## CoSc2GeSi (C2/m)
r2SCAN results
n(Sc 3d) per atom summed over filled states: 1.9
centre of gravity of the occupied Sc 3d states with respect to the Fermi energy: -2.07 eV
n(Co 3d) per atom summed over filled states: 8.0
centre of gravity of the occupied Co 3d states with respect to the Fermi energy: -2.00 eV
n(Ge 4s) per atom summed over filled states: 1.4
centre of gravity of the occupied Ge 4s states with respect to the Fermi energy: -9.00 eV

## Ag2Sc2HfS6 (silver scandium hafnium sulfide) (P-31m)
r2SCAN results
n(Ag 4d) per atom summed over filled states: 9.8
normalized first moment of the occupied Ag 4d projected density of states about the VBM: -3.16 eV
n(Sc 3d) per atom summed over filled states: 1.7
n(Hf 5d) per atom summed over filled states: 2.6
n(S 3p) per atom summed over filled states: 4.8
normalized first moment of the occupied S 3p projected density of states about the VBM: -2.78 eV

## La-Ni-Ga compound La3Ni4Ga7 (C2/m)
r2SCAN results
n(La 5d) per atom summed over filled states: 2.3
centre of gravity of the occupied La 5d states with respect to the Fermi energy: -2.68 eV
n(La 4f) per atom summed over filled states: 0.2
centre of gravity of the occupied La 4f states with respect to the Fermi energy: -1.63 eV
n(Ni 3d) per atom summed over filled states: 8.9
centre of gravity of the occupied Ni 3d states with respect to the Fermi energy: -1.87 eV

## Lu3Ge4 (lutetium germanide) (Cmcm)
r2SCAN results
n(Lu 5d) per atom summed over filled states: 2.2
centre of gravity of the occupied Lu 5d states with respect to the Fermi energy: -2.76 eV
n(Lu 4f) per atom summed over filled states: 14
centre of gravity of the occupied Lu 4f states with respect to the Fermi energy: -4.94 eV
n(Ge 4s) per atom summed over filled states: 1.3
centre of gravity of the occupied Ge 4s states with respect to the Fermi energy: -8.55 eV

## C10H7F2N3O (P-1)
r2SCAN+rVV10 results
n(C 2p) per atom summed over filled states: 2.6
normalized first moment of the occupied C 2p projected density of states about the VBM: -4.89 eV
n(H 1s) per atom summed over filled states: 0.7
normalized first moment of the occupied H 1s projected density of states about the VBM: -5.70 eV
n(O 2p) per atom summed over filled states: 4.6
normalized first moment of the occupied O 2p projected density of states about the VBM: -3.01 eV

## C18H24N6O6S2 (P-1)
r2SCAN+rVV10 results
n(C 2p) per atom summed over filled states: 2.7
normalized first moment of the occupied C 2p projected density of states about the VBM: -4.59 eV
n(H 1s) per atom summed over filled states: 0.6
normalized first moment of the occupied H 1s projected density of states about the VBM: -6.64 eV
n(O 2p) per atom summed over filled states: 4.9
normalized first moment of the occupied O 2p projected density of states about the VBM: -3.46 eV

## Au-Ga-Sn compound Au4Ga2Sn5 (C2/m)
r2SCAN results
n(Au 5d) per atom summed over filled states: 9.6
centre of gravity of the occupied Au 5d states with respect to the Fermi energy: -5.19 eV
n(Ga 4s) per atom summed over filled states: 1.4
centre of gravity of the occupied Ga 4s states with respect to the Fermi energy: -6.10 eV
n(Ga 4p) per atom summed over filled states: 2.0
centre of gravity of the occupied Ga 4p states with respect to the Fermi energy: -4.18 eV

## LiSb2F7 (Pnma)
r2SCAN+rVV10 results
n(Sb 5s) per atom summed over filled states: 1.6
normalized first moment of the occupied Sb 5s projected density of states about the VBM: -4.93 eV
n(Sb 5p) per atom summed over filled states: 1.2
normalized first moment of the occupied Sb 5p projected density of states about the VBM: -3.67 eV
n(F 2p) per atom summed over filled states: 5.6
normalized first moment of the occupied F 2p projected density of states about the VBM: -3.29 eV

## La-Ti-Pt-Ga compound La2TiPt3Ga4 (P-4m2)
r2SCAN results
n(La 5d) per atom summed over filled states: 2.1
centre of gravity of the occupied La 5d states with respect to the Fermi energy: -2.53 eV
n(La 4f) per atom summed over filled states: 0.2
centre of gravity of the occupied La 4f states with respect to the Fermi energy: -1.75 eV
n(Ti 3d) per atom summed over filled states: 2.8
centre of gravity of the occupied Ti 3d states with respect to the Fermi energy: -1.25 eV

## PbCd2NpO6 (lead cadmium neptunium oxide) (R3)
r2SCAN+U results
n(Np 6d) per atom summed over filled states: 1.7
normalized first moment of the occupied Np 6d projected density of states about the VBM: -3.79 eV
n(Np 5f) per atom summed over filled states: 3.6
normalized first moment of the occupied Np 5f projected density of states about the VBM: -1.76 eV
n(O 2p) per atom summed over filled states: 4.8
normalized first moment of the occupied O 2p projected density of states about the VBM: -2.52 eV

## CaCo3As2 (calcium cobalt arsenide) (C2/m)
r2SCAN results
n(Co 3d) per atom summed over filled states: 7.9
centre of gravity of the occupied Co 3d states with respect to the Fermi energy: -2.29 eV
n(As 4s) per atom summed over filled states: 1.7
centre of gravity of the occupied As 4s states with respect to the Fermi energy: -11.98 eV
n(As 4p) per atom summed over filled states: 4.1
centre of gravity of the occupied As 4p states with respect to the Fermi energy: -4.19 eV

## Mg-In-Sn compound Mg5In5Sn2 (C2/m)
r2SCAN results
n(Sn 5p) per atom summed over filled states: 3.2
centre of gravity of the occupied Sn 5p states with respect to the Fermi energy: -2.90 eV

## La2Ir5AlB2 (lanthanum iridium aluminum boride) (P4/mbm)
r2SCAN results
n(La 5d) per atom summed over filled states: 2.3
centre of gravity of the occupied La 5d states with respect to the Fermi energy: -4.05 eV
n(La 4f) per atom summed over filled states: 0.3
centre of gravity of the occupied La 4f states with respect to the Fermi energy: -2.87 eV
n(Ir 5d) per atom summed over filled states: 7.9
centre of gravity of the occupied Ir 5d states with respect to the Fermi energy: -3.37 eV

## Y2Al2Ge3 (yttrium aluminum germanide) (C2/m)
r2SCAN results
n(Y 4d) per atom summed over filled states: 2.1
centre of gravity of the occupied Y 4d states with respect to the Fermi energy: -2.84 eV
n(Al 3p) per atom summed over filled states: 1.9
centre of gravity of the occupied Al 3p states with respect to the Fermi energy: -4.96 eV
n(Ge 4s) per atom summed over filled states: 1.3
centre of gravity of the occupied Ge 4s states with respect to the Fermi energy: -9.12 eV

## CsAlMo2O8 (cesium aluminum molybdenum oxide) (P-3m1)
r2SCAN results
n(Cs 5p) per atom summed over filled states: 6.0
normalized first moment of the occupied Cs 5p projected density of states about the VBM: -5.55 eV
n(Al 3p) per atom summed over filled states: 0.6
normalized first moment of the occupied Al 3p projected density of states about the VBM: -4.38 eV
n(Mo 4d) per atom summed over filled states: 3.4
normalized first moment of the occupied Mo 4d projected density of states about the VBM: -3.67 eV

## Ca2MgFeO6 (calcium magnesium iron oxide) (C2/m)
r2SCAN+U results
n(Fe 3d) per atom summed over filled states: 5.6
centre of gravity of the occupied Fe 3d states with respect to the Fermi energy: -5.37 eV
n(O 2p) per atom summed over filled states: 5.1
centre of gravity of the occupied O 2p states with respect to the Fermi energy: -2.18 eV